formula; symmetry; functional; remark; enthalpy of mixing ΔH_mix from the Fm-3m end members ZrCo2Al and ZrCo2In [meV/atom]
Zr3Co6Al2In; Immm, No. 71; hybrid DFT (HSE06); doubtful; 1.072